Ca$_3$Pd$_4$Zr in P4/mmm, (110) surface, film thickness 9.6 Å by HSE → calculated VBM–CBM gap 0.0 eV
ordered Ba$_{0.5}$Sr$_{0.5}$ in I4$_1$/amd by HSE → calculated VBM–CBM gap 0.0 eV
Nb$_6$Ta$_2$Ti in C2/m, (001) surface, film thickness 5.0 Å by r²SCAN → calculated VBM–CBM gap 0.0 eV
SSe$_9$Sn$_3$Ti$_2$ in Cm, nanosheet, 1-layer slab by HSE03 → calculated VBM–CBM gap 0.0 eV
GdIS in Pmmn by HSE06+D3(BJ) → calculated VBM–CBM gap 3.2 eV
AlAs$_2$Ga$_3$P$_2$ in P$\bar{1}$ by HSEsol → calculated VBM–CBM gap 1.0 eV
CdSe$_3$Sn$_5$Te$_3$ in P1 by B1WC (remark: doubtful: the cells may differ in a second way, such as a distortion that only some of them made, so their differences needn't come from the stated change) → calculated VBM–CBM gap 0.9 eV
AlCu$_5$ in P$\bar{6}$2m, (10$\bar{1}$0) surface, film thickness 3.8 Å by HSE → calculated VBM–CBM gap 0.0 eV